DFT-PBEsol gives AuNa3O (Pm-3m, #221) (remark: without LO-TO splitting) a highest Γ-point phonon frequency of 370 cm⁻¹. SevenNet-l3i5 (machine-learned potential) gives ordered Mg0.5Cd0.5CaO2 (R3m, #160) (remark: without LO-TO splitting) a highest Γ-point phonon frequency of 567 cm⁻¹.